Computed values

| crystal | system | theory | remark | result |
|---|---|---|---|---|
| non-crystalline In–Ga–Zn oxide with [In]:[Ga]:[Zn] = 5:1:6 | metal with a share of the trapped electrons at an O vacancy holding one H (charge -1; with two electrons trapped on metals) | LAK ΔSCF on r2SCAN geometries | not checked against measurements; a learned potential made the glass; most sites may ionize in a larger cell; some sites aren't minima in HSE06; some sites include a lasting rearrangement of the glass; most sites are probably less stable than at charge +1 | scatter (1σ) of the core-level In 3d binding-energy shift (over 14 sites where that is In) 0.23 eV |
| a-InZnO (In:Zn = 1:1) | nearest metal to an H on metal at interstitial H (charge -1) | LAK ΔSCF on r2SCAN geometries | not checked against measurements; a learned potential made the glass; some sites include a lasting rearrangement of the glass; most sites probably have a lower form | scatter (1σ) of the core-level In 3d binding-energy shift (over 6 sites where that is In) 0.36 eV |
| a-InGaO (In:Ga = 2:1) | metal with a share of the trapped electrons at an O vacancy holding one H (charge -1; with two electrons trapped on metals) | r2SCAN ΔSCF | not checked against measurements; a learned potential made the glass; some sites may ionize in a larger cell; most sites are probably less stable than at charge +1 | scatter (1σ) of the core-level In 3d binding-energy shift (over 5 sites where that is In) 0.21 eV |
| non-crystalline In–Ga–Zn oxide with [In]:[Ga]:[Zn] = 4:1:1 | nearest metal to an H on metal at an O vacancy holding one H (charge -1; with two electrons trapped on metals) | LAK ΔSCF on r2SCAN geometries | not checked against measurements; a learned potential made the glass; most sites may ionize in a larger cell; some sites include a lasting rearrangement of the glass; most sites are probably less stable than at charge +1 | scatter (1σ) of the core-level In 3d binding-energy shift (over 4 sites where that is In) 0.22 eV |
| non-crystalline In–Ga–Zn oxide with [In]:[Ga]:[Zn] = 10:1:1 | nearest metal to an H on metal at an O vacancy holding two H (charge +2) | LAK ΔSCF on r2SCAN geometries | not checked against measurements; a learned potential made the glass | scatter (1σ) of the core-level In 3d binding-energy shift (over 4 sites where that is In) 0.19 eV |